Calculated properties

formula; space group; system; theory; net spin moment [μ_B/atom]
Cr3GaC2; P63/mmc, No. 194; ε_[11-20] = +1%, uniaxial; DFT (PBEsol); 0.25